First-principles data

| formula | space group | theory | result |
|---|---|---|---|
| Au2O16S4Sr | C2/c | DFT-r2SCAN | energy above hull 0.0 meV/atom; cohesive energy 4.23 eV/atom; density 3.90 g/cm³; formation energy with spin-orbit coupling -1.372 eV/atom |
| Ca3MnNiO6 | R-3c | r²SCAN+U | energy above hull 2 meV/atom; density 4.34 g/cm³ |